{"compound": "C₁₀H₁₀ClFN₂OS", "space_group": "P1̄", "method": "r2SCAN+rVV10", "fluorine electric field gradient (V_zz) [×10²¹ V/m²]": 27.3, "fluorine electric field gradient (EFG) asymmetry parameter": 0.17}
{"compound": "Ca₃CdCl₈", "space_group": "R3̄m", "method": "DFT-r2SCAN", "E_g (r2SCAN, no SOC) [eV]": 4.39}
{"compound": "SrAuIn", "space_group": "P-62m", "method": "DFT-r2SCAN", "calculated band gap [eV]": 0.00}
{"compound": "CaMgPt₄", "space_group": "F4̄3m", "method": "DFT-r2SCAN", "D(E_F) [per eV per atom]": 1.00}
{"compound": "La₂PdO₂", "space_group": "I4/mmm", "method": "DFT-r2SCAN", "modulus of rigidity (G) [GPa]": 22.0, "Young's modulus E [GPa]": 59.2, "Poisson's ratio σ": 0.35, "D_calc [g/cc]": 6.69, "hydrostatic bulk modulus [GPa]": 64.1, "universal anisotropy factor A_U": 6.1}
{"compound": "RhPd₄In₅", "space_group": "P4/mmm", "method": "DFT-r2SCAN", "E_form [eV/atom]": -0.55}
{"compound": "Mg₈InGa₂", "space_group": "C2/m", "method": "DFT-r2SCAN", "indium electric field gradient (V_zz) [×10²¹ V/m²]": -4.01, "indium electric field gradient (EFG) asymmetry parameter": 0.29, "magnitude of the In quadrupole coupling constant [MHz]": 74.8, "highest-frequency In NQR line [MHz]": 12.4, "gallium electric field gradient (V_zz) [×10²¹ V/m²]": 2.62, "gallium electric field gradient (EFG) asymmetry parameter": 0.73}
{"compound": "V₂Co₃Ga₂", "space_group": "R3̄m", "method": "DFT-r2SCAN", "Ga 4p PDOS per atom integrated over occupied states": 2.5, "Ga 4p-band center vs. E_F (occupied states) [eV]": -3.77}
{"compound": "C₁₉H₁₈ClNO", "space_group": "P1̄", "method": "r2SCAN+rVV10", "average net Bader charge per C atom [e]": 0.05, "average net Bader charge per H atom [e]": 0.13, "average net Bader charge per O atom [e]": -1.18, "average net Bader charge per N atom [e]": -1.37, "average net Bader charge per Cl atom [e]": -0.77}
{"compound": "SrIn₃Bi₃", "space_group": "P2₁/m", "method": "r2SCAN+rVV10", "Sr 4d PDOS at E_F (states/eV/Sr atom)": 0.28, "In 5s PDOS at E_F (states/eV/In atom)": 0.13, "In 5p PDOS at E_F (states/eV/In atom)": 0.25, "Bi 6s PDOS at E_F (states/eV/Bi atom)": 0.046, "Bi 6p PDOS at E_F (states/eV/Bi atom)": 0.40}
{"compound": "C₇H₃BaNO₄", "space_group": "C2/c", "method": "r2SCAN+rVV10", "N 2p PDOS per atom integrated over occupied states": 3.6, "band center ε_2p − E_VBM of occupied N states [eV]": -3.33, "H 1s PDOS per atom integrated over occupied states": 0.7, "band center ε_1s − E_VBM of occupied H states [eV]": -5.59}
{"compound": "Sr₂CoN₂", "space_group": "I4/mmm", "method": "DFT-r2SCAN", "average volume of strontium atoms by Bader partitioning [Å^3]": 18.2, "average volume of cobalt atoms by Bader partitioning [Å^3]": 19.9, "average volume of nitrogen atoms by Bader partitioning [Å^3]": 18.2}
{"compound": "Ta₅W₄Zn", "space_group": "P4/mmm", "method": "DFT-r2SCAN", "elastic stiffness C11 [GPa]": 333, "elastic stiffness C12 [GPa]": 203, "elastic stiffness C13 [GPa]": 173, "elastic stiffness C33 [GPa]": 339, "elastic stiffness C44 [GPa]": 69.3, "elastic stiffness C66 [GPa]": 74.8}
{"compound": "RbPbBiBr₆", "space_group": "P3̄1c", "method": "r2SCAN+rVV10", "E_form [eV/atom]": -1.15}
{"compound": "La4PtAl", "space_group": "P21/m", "method": "DFT-r2SCAN", "Al 3p PDOS per atom integrated over occupied states": 2.0, "Al 3p-band center vs. E_F (occupied states) [eV]": -1.31}
{"compound": "Ag6Au2Sb", "space_group": "Immm", "method": "DFT-r2SCAN", "absorption cross section per unit volume of a small sphere in water from 400 to 700 nm [μm²/μm³]": 20, "absorption cross section per unit volume of a small sphere in water from 700 to 1350 nm [μm²/μm³]": 2.8}